DFT results

| formula | symmetry | functional | lattice constant a [Å] | lattice constant b [Å] | lattice constant c [Å] | density [g/cm³] | mean distance to the nearest neighbour [Å] | mean distance from Ti to its 4 nearest neighbours [Å] |
|---|---|---|---|---|---|---|---|---|
| Ag2TiTe3 | Cmc21 | HSE | 13.15 | 7.705 | 7.524 | 5.630 | 2.653 | 2.618 |